Computed values

When yttrium mercury sulfide (Y2HgS4) (I-4m2) is calculated with r2SCAN+rVV10, the cell volume per atom is 22.9 A^3/atom.
When the (111) facet of TiY2LaLiO7 (P21) is calculated with DFT-r2SCAN, the surface energy per unit area is 1.03 J/m^2.
We ran r2SCAN+rVV10 on SF4 (P-421m) (ISPIN = 1) and found that its theoretical bandgap is 5.51 eV.
We ran r2SCAN+rVV10 on TiLaSbS6 (Pnma) and found that its mass per unit volume is 3.93 g/cm^3, its energy relative to the most stable decomposition products is 85 meV per atom and its atomization energy per atom is 4.62 eV per atom.
When AlHTe (C2/m) is calculated with r2SCAN+rVV10, the theoretical lowest direct bandgap is 2.17 eV.
We ran DFT-r2SCAN on the (112) facet of intermetallic V6InGa (P4/mmm) and found that its surface energy per unit area is 2.16 J/m^2.
We ran r2SCAN+rVV10 on scandium iridium sulfide (ScIrS3) (Pnma) and found that its net magnetic moment μ is 0.00 Bohr magnetons per atom.
We ran DFT-r2SCAN on chromium sulfide (Cr2S3) (R-3c) and found that its mass per unit volume is 3.89 g/cm^3 and its atomization energy per atom is 4.20 eV per atom. In experiments on Cr2S3 (phase not stated), the density is 3.77 g/cm³ (292 K) and the cohesive energy is 4.05 eV per atom (heats of formation).
We ran r2SCAN+U on calcium titanium rhenium oxide (Ca8Ti5Re3O24) (P-1) and found that its ΔHf is -3.06 eV per atom.
When MgAuAs (Pnma) is calculated with r2SCAN+rVV10, the cell volume per atom is 19.0 A^3/atom.
When Mg2VSe4F (Pnnm) is calculated with r2SCAN+rVV10, the cell volume per atom is 24.9 A^3/atom.
We ran r2SCAN+U+rVV10 on vanadium molybdenum oxide (V2MoO7) (Cm) (remark: the magnetic order is undecided) and found that its largest local moment is 1.09 μ_B and its unsigned degree of spin polarisation at EF is 0.00 %.
We ran r2SCAN+U on erbium manganese oxide (ErMnO3) (Pnma) (remark: 4f levels left out) and found that its theoretical lowest direct bandgap is 0.56 eV. In experiments on ErMnO3 (hexagonal, P63cm), the band gap is 1.6 eV (approximate value).
When lanthanum silver magnesium selenide (LaAgMgSe3) (C2/m) is calculated with r2SCAN+rVV10, the theoretical lowest direct bandgap is 1.60 eV.
When Pd3Sc2S6 (I-43m) is calculated with r2SCAN+rVV10, the theoretical lowest direct bandgap is 1.65 eV.
When In3Ti2N5 (P3) is calculated with DFT-r2SCAN, the cell volume per atom is 13.7 A^3/atom.
We ran r2SCAN+U on Tc6Ti2Mn3Cu3Ca2O24 (P2) and found that its K0 is 213 GPa.
When vanadium oxide (V2O5) (Fdd2) is calculated with r2SCAN+rVV10, the ΔHf is -2.42 eV per atom. In the lab, V2O5 (Pmmn) shows a formation enthalpy of -1552 kJ/mol (298 K).
We ran r2SCAN+U on strontium manganese tungsten oxide (SrMnWO6) (P-31c) (remark: the magnetic order is undecided) and found that its largest local moment is 2.63 μ_B, its Js is 0.00 T and its ferromagnetic stabilization energy relative to the lowest competing magnetic order is 0.0 meV per magnetic atom.
When ruthenium germanide (Ru3Ge) (P21) is calculated with DFT-r2SCAN, the cell volume per atom is 13.9 A^3/atom.
When Mo6OsSi (Pm-3) is calculated with DFT-r2SCAN, the ΔHf is -0.13 eV per atom.
When Be12MgC5N2 (R-3m) is calculated with DFT-HSE06, the theoretical lowest direct bandgap is 4.40 eV.
When RhOF (Pnma) is calculated with DFT-r2SCAN, the ΔHf is -1.22 eV per atom.
We ran the RPA on the spins' coupling (on r2SCAN+U's orbitals) on R-phase FeBiO3 and found that its E_AFM − EFM (RPA) is -190 meV per magnetic atom and its superexchange interaction via one bridging anion in the random-phase approximation is -31.7 meV.